First-principles data

1. RbAs2S4 (P-1): r2SCAN+rVV10 effective mass of electrons at an angle of 12° to the crystallographic b axis 0.38 m0, electron mass 27° off the [111] direction 2.0 m0, electron mass 3° off the [10−1] direction 3.1 m0